GGA-PBEsol gives β-AlGaO3(110) (11.6 Å film) a surface energy per unit area of 2.1 J m-2.
HSE03 gives an ultrathin sheet of GeSb2SeTe3 [R3m] (2 layers) (remark: doubtful: the step to a band edge, which was taken from another method's bands, may not hold here) a work function of 4.1 eV.
PET-OMat-S (machine-learned potential) gives Ni5Pd [C2/m] a lowest zone-centre optic mode frequency (negative when imaginary) of 96.84 cm^-1.
RPBE predicts that neutral V_{O} (next to 3 Al) in Al3O6Y [C2/m] (30-atom cell) has a calculated maximum gap around the Fermi energy of 2.264 eV and a calculated E_gap (HOMO-LUMO) of 2.264 eV.